Calculated properties

| compound | space group | case | method | result |
|---|---|---|---|---|
| Mn2O(PO4) | P21/c, no. 14 | - | r2SCAN+U | volume per atom 12 Å³ per atom |
| Ge3C3Sb2 | P3, no. 143 | - | r2SCAN+rVV10 | volume per atom 20 Å³ per atom |
| SbBr | P21/m, no. 11 | (10-2) slab | r2SCAN+rVV10 | γ_surf 0.1 J/m2 |
| ReN | Pm-3m, no. 221 | - | r2SCAN meta-GGA | magnetization M 0.0 Bohr magnetons per atom |
| Pd3Hg5Te | Ima2 | - | HSE06 hybrid DFT | theoretical band gap 0.0 eV |
| Sr2MnOS3 | P1 | - | r2SCAN meta-GGA | volume per atom 23 Å³ per atom |
| YNiTiS5 | P-1, no. 2 | - | r2SCAN+rVV10 | maximum atomic magnetic moment μ_max 1.25 Bohr magnetons; magnetic polarization J 0.00 T; energy of the lowest non-ferromagnetic order relative to the ferromagnetic state -21 meV per magnetic atom |
| TiTaF7 | Pnnm, no. 58 | - | r2SCAN+U+rVV10 | volume per atom 13 Å³ per atom |
| CoPd6Te | Fm-3m, no. 225 | double counting: fixed, bands: pbesol, kelvin: 600 | PBEsol+DMFT at 600 K with a fixed double counting | share of the density of states projected onto magnetic ions at the poorer gap edge in dynamical mean-field theory (0 if there is no gap or a wide band sets it) 0.00 % |
| CsPO3 | Pbcm, no. 57 | - | r2SCAN0 | magnetization M 0.0 Bohr magnetons per atom |
| Ag3F8 | P21/c, no. 14 | (010) slab | r2SCAN meta-GGA | γ_surf 0.3 J/m2 |
| PbSnSe2 | R-3m, no. 166 | - | HSE06 hybrid DFT | theoretical band gap 0.1 eV |
| Cu3InO5 | P2/c | - | the learned potential PET-MAD, at its own relaxed structure and not DFT's | volume after relaxation with a machine learning potential 10.67 Å³ per atom; formation energy ΔEf with structures relaxed and evaluated by a machine-learned interatomic potential -0.943 eV per atom; machine-learned force field energy above the hull of competing phases at MLFF-optimised geometries 78 meV per atom |
| Lu3CdN | Pm-3m, no. 221 | - | r2SCAN meta-GGA | ΔEf -1.0 eV per atom |
| ZrCoPd2 | P4/mmm, no. 123 | - | r2SCAN meta-GGA | ΔEf -0.5 eV per atom |
| Al2B | Cmcm, no. 63 | - | r2SCAN meta-GGA | magnetization M 0.0 Bohr magnetons per atom |